formula, system, functional, remark, EIS relative to neutral site + HCl(g) [eV], energy of the transition state with respect to the neutral site plus free HCl [eV], energy of the reaction-path end point relative to the neutral site and HCl at infinite separation [eV]
regular Al-Sn bond near the interface of an amorphous Al₂O₃ film on SnO(001), "0.7 Å into the SnO from interface 1, total charge 0, reaction: Al-Sn + HCl → Al-Cl + H-Sn", HISS, one path at one site in one model; not checked against measurements, 0.35, 1.61, 0.76